Simulation summary

r²SCAN run on Li3Mn4CoNi4Si4 (space group P-43m, no. 215) finished: volume = 11.6 Å³/atom
r²SCAN run on ScWC2 (space group R-3m, no. 166) finished: shear modulus = 196 GPa, E = 474 GPa
HSE run on LiPbAt3 (space group P3m1, no. 156) finished: calculated energy band gap = 2.09 eV
linear response in r2SCAN run on MgNbB4 (space group P6/mmm, no. 191), spin-orbit: if heavy finished: electron-phonon coupling constant λ = 0.64
r2SCAN+U run on Cu2Ti2GeO8 (space group C2/m, no. 12) finished: incompressibility = 145 GPa
r²SCAN run on Ti2NbCN2 (space group P63mc) finished: ρ_calc = 6.28 g/cm³, E_hull (compound itself excluded from the hull) = 35 meV atom⁻¹, energy of cohesion = 6.97 eV atom⁻¹, DOS at the Fermi level = 0.51 per eV per atom
r²SCAN run on ScTa2N3 (space group R-3m, no. 166) finished: ΔHf = -1.66 eV atom⁻¹
anisotropic Eliashberg theory in r2SCAN run on Nb5NiAl2 (space group I4/mcm, no. 140), spin-orbit: if heavy finished: anisotropic Migdal–Eliashberg critical temperature Tc (r²SCAN, SOC-corrected where applicable) = 1.8 K
r2SCAN+rVV10 run on BeGa2GeN4 (space group Pc, no. 7) finished: lattice thermal conductivity along the a axis at room temperature from the Boltzmann transport equation with r2SCAN = 74.76 W/(m K), lattice thermal conductivity along the b axis at room temperature (BTE, r2SCAN) = 64.13 W/(m K), c-axis phonon thermal conductivity κph at room temperature (Boltzmann transport equation, r²SCAN meta-GGA) = 74.34 W/(m K), MFP below which phonons contribute 50% of κ_lat at room temperature (r²SCAN, BTE) = 316.1 nm, isotropic average of the lattice thermal conductivity tensor at room temperature without isotopic disorder (phonon Boltzmann equation, r2SCAN meta-GGA) = 79.39 W/(m K), four-phonon (4ph) share of scattering among the phonons responsible for heat transport at room temperature from the Peierls–Boltzmann equation in r2SCAN = 1.7 %
r²SCAN run on CdSn2GeSe4 (space group R3m, no. 160) finished: incompressibility = 39 GPa
anisotropic Eliashberg theory in r2SCAN run on HgSn3SbAs (space group P2_1/m, no. 11) finished: superconducting transition temperature from anisotropic Eliashberg theory with the r2SCAN functional = 5.1 K
r²SCAN run on MnCu3 (space group P63/mmc) finished: total magnetic moment per atom = 0.00 μB per atom
r²SCAN run on Nb8InSb (space group P4/mmm, no. 123) finished: shear modulus = 44 GPa, E = 121 GPa
r2SCAN+rVV10 run on CsCuScTe3(130) surface (space group Cmcm, no. 63) finished: workfunction = 4.62 eV
r²SCAN run on GeO2 (space group Pbcn) finished: ΔHf = -1.79 eV atom⁻¹ [measured: GeO2 (phase not stated): formation enthalpy -580 kJ/mol (298 K)]
r2SCAN+rVV10 run on Tl2GeS4 (space group P-1, no. 2) finished: calculated Eg (direct) = 2.21 eV
r2SCAN+rVV10 run on Sn2P2S6(0001) surface (space group R-3, no. 148) finished: ionisation energy = 5.92 eV
r²SCAN run on InGa4AlN6 (space group Pmm2, no. 25) finished: shear modulus = 101 GPa, E = 257 GPa
ensemble Monte Carlo (on r2SCAN's valleys corrected by HSE06) run on Ga2S3 (space group Imm2, no. 44), bands: hse06, direction: fastest, kelvin: 600, field: 100, length: 50 finished: Monte Carlo electron mobility along the field at 600 K = 150 cm2/V·s
r2SCAN, at 300 K with vibrations run on Lu3Au3Sb4 (space group I-43d, no. 220) finished: mean atomic volume at room temperature (r²SCAN, lattice vibrations included) = 23.79 Å³/atom
r²SCAN run on MgAlSbTe(210) surface (space group Pna2_1, no. 33) finished: ionisation energy = 5.27 eV
r2SCAN+rVV10 run on In6Ga2SeS7 (space group P1, no. 1) finished: volume = 23.4 Å³/atom
r²SCAN run on Li10Au3Ge3Te2 (space group R3m, no. 160) (remark: the magnetic order is undecided) finished: total magnetic moment per atom = 0.00 μB per atom
r²SCAN run on PoO3 (space group R-3c, no. 167) finished: total magnetic moment per atom = 0.00 μB per atom
HSE run on Li2Be2AsP (space group P4/nmm, no. 129) finished: calculated energy band gap = 1.51 eV
r2SCAN+rVV10 run on r-BN (space group R3m) finished: incompressibility = 146 GPa [measured: bulk modulus 33.4 GPa (rhombohedral, energy-dispersive XRD)]
r2SCANh run on Ge2SeS (space group R3m, no. 160) finished: ΔHf = -0.17 eV atom⁻¹
r²SCAN run on Au2SnSb (space group P4/mmm, no. 123) finished: volume = 23.1 Å³/atom
r²SCAN run on CsSc4SbS4 (space group P-6m2, no. 187) finished: calculated energy band gap = 0.00 eV
strained cells' levels (r2SCAN, without spin-orbit coupling) run on β-As2Te3, temperature: 300, bands: hse06, carriers: holes, doping: 19 finished: hole deformation potential = 3.8 eV
r²SCAN run on Hf4C3N (space group R-3m, no. 166) finished: ρ_calc = 12.89 g/cm³, E_hull (compound itself excluded from the hull) = 8 meV atom⁻¹, energy of cohesion = 7.98 eV atom⁻¹, DOS at the Fermi level = 0.14 per eV per atom
phonons alone in PBEsol, at 300 K, with spin-orbit coupling run on Hf3RuOs2 (space group P-3m1, no. 164) finished: phonon-limited electrical resistivity at room temperature including spin-orbit coupling = 4.54 μΩ·cm, electron MFP at room temperature, SOC included = 58.7 nm